DFT results

CuIrNi2 (Cmmm) was studied in r²SCAN (remark: metallic, and in good metals electrons carry most of the heat), where its K/G equals 2.26, its longitudinal sound velocity vL equals 5.39 km s⁻¹, its transverse sound velocity equals 2.84 km s⁻¹, its Debye velocity equals 3.18 km s⁻¹, its Debye characteristic temperature equals 416 K and its minimum lattice thermal conductivity equals 1.2 W/m·K.
InNa3S3 (C2/c) was studied in r2SCAN+rVV10, where its K/G equals 2.48, its longitudinal sound velocity vL equals 4.06 km s⁻¹, its transverse sound velocity equals 2.08 km s⁻¹, its Debye velocity equals 2.33 km s⁻¹, its Debye characteristic temperature equals 238 K and its minimum lattice thermal conductivity equals 0.54 W/m·K.
Ga4HCl6 (Pmn21) was studied in r2SCAN+rVV10, where its K/G equals 2.12, its longitudinal sound velocity vL equals 2.94 km s⁻¹, its transverse sound velocity equals 1.58 km s⁻¹, its Debye velocity equals 1.77 km s⁻¹, its Debye characteristic temperature equals 183 K and its minimum lattice thermal conductivity equals 0.41 W/m·K.
MgCaF4 (C2/c) was studied in r²SCAN, where its K/G equals 1.97, its longitudinal sound velocity vL equals 6.70 km s⁻¹, its transverse sound velocity equals 3.69 km s⁻¹, its Debye velocity equals 4.11 km s⁻¹, its Debye characteristic temperature equals 531 K and its minimum lattice thermal conductivity equals 1.5 W/m·K.